Calculated properties

- NiPtO4 [P-3m1]: hybrid DFT (HSE06) CBM effective mass 1.12 m₀
- Sr2PbH8 [C2/m]: optB88-vdW CBM effective mass 0.62 m₀